Simulation summary

orthorhombic ScNbSi2 [Amm2]
functional: PBE
electronic density of states near the Fermi level (within about 0.2 eV): 0.706 states/eV per atom
⟨v_F⟩: 3.258 10⁵ m/s

trigonal Co2NiSi6 [P-3m1], -3.6% biaxial strain in the (0001) plane
functional: r2SCAN
electronic density of states near the Fermi level (within about 0.2 eV): 0.226 states/eV per atom
energy relative to the unstrained structure: 37.94 meV atom⁻¹
mean in-plane stress (negative in compression): -12.31 GPa

rhombohedral InBP2 [R3m], +1% biaxial strain in the (0001) plane
functional: LDA
electronic density of states near the Fermi level (within about 0.2 eV): 0.070 states/eV per atom
energy relative to the unstrained structure: 1.420 meV atom⁻¹
mean in-plane stress (negative in compression): 1.454 GPa

orthorhombic CdB4Ge [Pmmm]
functional: LDA
electronic density of states near the Fermi level (within about 0.2 eV): 0.235 states/eV per atom